DFT results

GaAlNP [P3m1] by r²SCAN => bulk modulus 119 GPa
CsCuTiN2 [P-4m2] by PBEsol => formation energy -0.6 eV/atom
HfSSe, isolated sheet by LDA => formation energy -1.5 eV/atom
W3NbS4Te4 [Pm] by PBE+D3(BJ) => volume 22 Å³/atom
CrNb3S6 [P6_322], opposite spins on successive (0001) layers by PBE => largest spin moment on one atom 2.923 μB
Tl2Ga2SeTe3 [Fmm2], biaxially strained by +2% in the (100) plane, cell otherwise fixed by PBEsol => energy relative to the unstrained cell 3.876 meV/atom, mean in-plane stress, positive in tension 1.119 GPa
Nb9Co4Ge [I4/mcm] by PBE => net magnetic moment 0.0 μB/atom
Sn3Sb2 [Pn-3m], in the unit cell of Zn3Sb2 by PBEsol => calculated band gap 0.0 eV; vs experiment: unstrained Sn3Sb2 (phase not stated): band gap = 0 eV (a metal, no gap)
fcc gold by r²SCAN => density of states within about 0.2 eV of the Fermi level 0.271 states/eV per atom, mean Fermi velocity 14.23 10⁵ m/s, shear modulus (Hill average) 19.08 GPa, Young's modulus (Hill average) 54.98 GPa, elastic constant C11 170.2 GPa, elastic constant C12 147.5 GPa; vs experiment: shear modulus = 27.8 GPa (298 K), Young's modulus = 80 GPa (fcc, 293 K), C11 = 186 GPa (fcc, single crystal, 298 K), C12 = 157 GPa (single crystal, 298 K, adiabatic)
TiCrCo2Sb2 [R3m] by vdW-DF => net magnetic moment 0.3 μB/atom
tetragonal calcium manganate by LDA => largest spin moment on one atom 2.454 μB; vs experiment: CaMnO3 (orthorhombic perovskite, Pnma): ordered moment = 2.75 μB (for Mn)
CdZnSn2O6 [R3], -2.25% biaxial strain in the (10-10) plane by PBE => mean electron effective mass 0.18 m_e
CoCu3 [Pmmm] by EAM (force field) => lowest optical phonon at the zone centre (negative if imaginary) 113.0 cm⁻¹
B1 titanium monocarbide by GFN1-xTB (tight binding) (remark: without LO-TO splitting) => highest zone-center phonon frequency 381 cm-1
Co3Au5 [P4mm] by EAM (force field) => elastic constant C44 62.02 GPa
Mn4CoNi5 [P4/mmm] by PET-OMat-S (machine-learned potential) (remark: doubtful: it relaxed to a cell whose proportions differ from the given one's by over 8%; without LO-TO splitting) => highest zone-center phonon frequency 257 cm-1